Computed values

Within DFT-r2SCAN, an O atom (bonded to 2 In, 1 Ga and 1 Zn; 3.20 Å from the defect) at interstitial H (charge -1; as a hydroxyl; nearest metals Zn at 2.5 Å, In at 2.7 Å, Ga at 2.9 Å, In at 3.0 Å and In at 3.0 Å) in a-InGaZnO4 cooled at a rate of 270 × 10¹² K/s (remark: such values missed their lab check; a learned potential made the glass; it may ionize in a larger cell; metals trap two of the electrons, and in HSE06 such forms are almost never as stable as charge +1) is found to have a quadrupole coupling C_Q of ¹⁷O of -1.80 MHz and a field-gradient asymmetry η of 0.57.